First-principles data

When LaNi2PC (Cmcm) is calculated with DFT-HSE06, the volume is 14.0 Å³/atom.
When TlLi₂AsI₆ (R3̄) (uniaxial strain ε = +2% along [0001]) is calculated with MACE-MPA-0 (machine-learned potential), the energy relative to the unstrained cell is 0.549 meV/atom and the uniaxial stress, positive in tension is 0.230 GPa.
We ran r2SCAN+SOC on MgCa₂Ba (P4/mmm) and found that its energy of formation is 0.00 eV/atom.
When PtTi₂S₃Se₃ (P3m1) (in the unit cell of Sn₂PtS₃Se₃) is calculated with r2SCAN+D3(BJ), the lowest optical phonon at the zone centre (negative if imaginary) is 18.14 cm⁻¹.